compound	system	method	remark	log10[uptake rate on W(110) / uptake rate on Si3N4] at 150 °C	log10[uptake rate on W(110) / uptake rate on Si3N4] at 250 °C	log10[uptake rate on W(110) / uptake rate on Si3N4] at 350 °C
bare W(110) against amorphous Si3N4 having 4.3 NH2 and 4.3 NH sites per nm²	initial uptake of HfCl4 after the inhibitor isopropanol (100 Pa; a layer with a one-molecule gap in each cell wherever it stays), precursor supplied at 10 Pa	transition-state theory on r²SCAN+rVV10 (no better than guessing on published processes)	this method missed its lab check on sticking probabilities; first steps on ideal surfaces, not a film's selectivity; one patch of a glass that a learned potential made; the slab has a lower form; this approach missed its lab check on selectivity; uptake on Si3N4 is rough; uptake on W(110) is rough	0.0	0.0	0.0